First-principles data

DFT-PBEsol predicts that ZrNbCN [R3m] has a lattice constant a of 3.181 Å, a lattice constant c of 15.64 Å, a density of 7.641 g/cm³ and a mean distance to the nearest neighbour of 2.231 Å.
Experiment gives InGeSbTe4 (trigonal) at ambient pressure a density of 6.4722 g/cm³ (X-ray density from lattice parameters). DFT-PBEsol predicts that InGeSbTe4 [No. 119] (at 4 GPa) has a lattice constant a of 5.851 Å, a lattice constant c of 11.43 Å, a density of 6.960 g/cm³, a mean distance to the nearest neighbour of 2.875 Å, a shortest distance from Sb to its first shell of neighbours of 2.926 Å and a longest distance from Sb to its first shell of neighbours of 3.011 Å.